{"formula": "tetragonal UB4(211) slab", "sg": "#127", "experimental value": "UB4 (P4/mbm): work function = 3.38 eV (298 K)", "xc": "DFT (r2SCAN)", "E_vac − E_F [eV]": 4.12}
{"formula": "trigonal SrNiTeO6", "sg": "#149", "xc": "r²SCAN+U", "enthalpy of formation [eV per atom]": -1.66}
{"formula": "hexagonal Hf4GaC3", "sg": "#194", "xc": "DFT (r2SCAN)", "elongation of the equilibrium crystal shape": 1.14, "particle flatness (Wulff model)": 1, "average surface energy of the equilibrium crystal shape [J m⁻²]": 2.29, "energy of formation of a 5 nm nanocrystal [eV per atom]": -0.717, "particle sphericity from the Wulff construction": 0.91}
{"formula": "tetragonal BaPtSn3(103) slab", "sg": "#107", "xc": "DFT (r2SCAN)", "specific surface energy [J m⁻²]": 0.71}
{"formula": "BaSr7Ti12O32", "sg": "Cm", "xc": "hybrid DFT (HSE06)", "total magnetic moment per atom [Bohr magnetons per atom]": 0.00}
{"formula": "tetragonal Sn3Ge", "sg": "#115", "xc": "r²SCAN+rVV10", "bulk modulus B_0 [GPa]": 50}
{"formula": "monoclinic In8Te12S3", "sg": "#15", "xc": "r²SCAN+rVV10", "crystal density [g/cc]": 5.69, "E_hull (compound itself excluded from the hull) [meV/atom]": -12, "E_coh per atom [eV per atom]": 3.09}
{"formula": "triclinic ZnNi9O10", "sg": "#2", "xc": "r²SCAN+U", "largest local moment [μ_B]": 1.67, "spontaneous magnetization [T]": 0.13, "energy by which FM order is favored over the best competing order [meV per magnetic atom]": -96}